DFT results

Q: What does optB88-vdW//rev-vdW-DF2 give for C–O bond scission in CO* to give C* + O* on Ir(211) at a precoverage of 3.7 O nm⁻² (supercell area of 1.09 nm²) (remark: the same calculation in rev-vdW-DF2 missed its lab check on clean surfaces' barriers)?
A: The energy barrier for the surface reaction from the adsorbed initial state is 2.76 eV, the reverse activation energy relative to the separately adsorbed products is 0.65 eV, the transition-state energy relative to the gas-phase reactant is 0.73 eV and the ΔETS relative to the clean surface (gas-phase reference for both) is 0.96 eV.

Q: What does rev-vdW-DF2 give for CH₃CHC(O)CHCHCCH(ads) → CH₂CHC(O)CHCHCCH(ads) + H(ads) on the Mo(110) surface (remark: this method missed its lab check)?
A: The energy barrier for the surface reaction from the adsorbed initial state is 0.36 eV.

Task: estimate the RPBE//rev-vdW-DF2 result for CCHCCHCH(C)O(ads) → CCHCCCH(C)O(ads) + H(ads) on the Ru(101̄5) surface.
Answer: energy barrier for the surface reaction from the adsorbed initial state 0.91 eV

Task: estimate the RPBE//rev-vdW-DF2 result for the reaction cyclo[CH(SiCl2)CHCHCHCH]* → cyclo[CH(SiCl)CHCHCHCH]* + Cl* on Ni/Si-terminated NiSi(010) (axes b < a < c) (remark: the saddle has no imaginary mode on a rigid slab).
Answer: energy barrier for the surface reaction from the adsorbed initial state 0.45 eV

Q: What does r²SCAN+rVV10//rev-vdW-DF2 give for the reaction cyclo[CH2CH2CH2CH2CH2CH2]* → cyclo[CH2CH2CH2CH2CH2CH]* + H* on Si-terminated C54-TiSi2(111) (remark: the same calculation in rev-vdW-DF2 missed its lab check)?
A: The energy barrier for the surface reaction from the adsorbed initial state is 1.50 eV and the transition-state energy relative to the gas-phase reactant is 1.08 eV.

Q: What does rev-vdW-DF2 give for the elementary step CH₂NH₂* + * → CH₂* + NH₂* on Si-terminated Mo₃Si(110) (remark: this method missed its lab check)?
A: The energy barrier for the surface reaction from the adsorbed initial state is 1.23 eV.

Q: What does RPBE//rev-vdW-DF2 give for the elementary step CCHCHC(O)CHC* + * → CHCHC* + CCHCO* on Rh(111)?
A: The energy barrier for the surface reaction from the adsorbed initial state is 0.66 eV.

Q: What does rev-vdW-DF2 give for the transfer of one chlorine atom from adsorbed Al(CH₃CH(CH₂)CH₃)Cl₂ to the Al/Ir-terminated IrAl(110) surface leaving adsorbed Al(CH₃CH(CH₂)CH₃)Cl (remark: this method missed its lab check; the saddle has no imaginary mode on a rigid slab)?
A: The energy barrier for the surface reaction from the adsorbed initial state is 0.31 eV and the transition-state energy relative to the gas-phase reactant is -1.85 eV.